We ran PBEsol on SrPbTe2 (P4/mmm) (remark: doubtful: the cell and its end members may not have kept one structure) and found that its energy of mixing ΔE_mix (reference states: SrTe and PbTe, both in space group Fm-3m) is 16.18 meV atom⁻¹.